In2CuSn (Fm-3m, #225) | MS2 (remark: doubtful: it includes the strain energy of another functional's geometry) | formation energy: 0.2 eV/atom
Pb2Zn3S4Se (R3m, #160) | PET-OMAD-S (machine-learned potential) | formation energy: -0.6 eV/atom
Pb5STe4 (C2/m) | LDA (remark: doubtful: it includes the strain energy of another functional's geometry) | formation energy: -0.4 eV/atom
NbSSe (R3m) | PBE+D3(BJ) | formation energy: -1.0 eV/atom
Hf2VS3Te3 (Cm, #8) | vdW-DF (remark: doubtful) | formation energy: -1.1 eV/atom
TiNbCN (P3m1, #156) | PBE | formation energy: -0.7 eV/atom
SnSiO4 (P63, #173) | PBE (remark: doubtful: it includes the strain energy of another functional's geometry) | formation energy: -2.0 eV/atom
NaGdCl4 (P-1, #2) | PBE+U | formation energy: -2.6 eV/atom
La2CuTiS6 (Fm-3m, #225) | RPBE (remark: doubtful: it includes the strain energy of another functional's geometry) | formation energy: -1.2 eV/atom
KSb2 (Fd-3m, #227) | PBEsol (remark: doubtful) | formation energy: -0.3 eV/atom
Na2CsS3 (Amm2) | PET-MAD-S 1.6 (machine-learned potential) | formation energy: -1.0 eV/atom
Cs2AgCrF6 (P-3m1, #164) | PBE+U | formation energy: -2.7 eV/atom
AuCuO (Cmme) | PBE | formation energy: -0.1 eV/atom
In4P3As (Amm2) | PBEsol | formation energy: -0.2 eV/atom
TiPtS2Se2 (P2/m, #10) | PBE+D3(BJ) | formation energy: -0.8 eV/atom
HfSi2CGe2 (Cm, #8) | RPBE (remark: doubtful: it includes the strain energy of another functional's geometry) | formation energy: 0.2 eV/atom